| Crystal | Case | Functional | Remark | Mean length of the stretching bonds [Å] |
|---|---|---|---|---|
| α-cristobalite SiO2(101) with 4.9 single silanols per nm² | band of the antisymmetric Si-C stretch of CH3 bonded to Si (mixed with the rock of CH3 bonded to Si; one mode per cell) at the reacting site after the step O-H* + SiMe3(NMe2) → O-SiMe3* + HNMe2, 1.6 nm² cell | HSE06-D3(BJ) | the product may have lower forms | 1.862 |